We ran hybrid DFT (HSE06) on the H interstitial near the SiO₂/4H-SiC(1-100) interface (2.9 Å into the 4H-SiC from interface 1, bonded to 1 C + 1 Si at charge +1, bonded to 3 Si at charge -1) (remark: one site in one model; shallow levels aren't counted; its depth differs with its charge) and found that its stable charge with the Fermi level at the VBM of 4H-SiC is 1 e and its stable charge with the Fermi level at the CBM of 4H-SiC is -1 e.